Simulation summary

4H-silicon carbide in P6₃mc, No. 186, (V_Si–Fᵢ) defect complex, 4H polytype, charge -2, spin 1/2, on the quasi-cubic site of Si, about Cs symmetry, nucleus: F with 1 C at 1.42 Å, part of the defect, 2.37 Å from the atom with the most spin
functional: PBEsol on HSE06 geometries
remark: in a test radical the isotropic part was over 25% off the all-electron value
isotropic ¹⁹F hyperfine coupling constant: 28.1 MHz
¹⁹F dipolar hyperfine coupling T (A∥ = A_iso + 2T): 70.9 MHz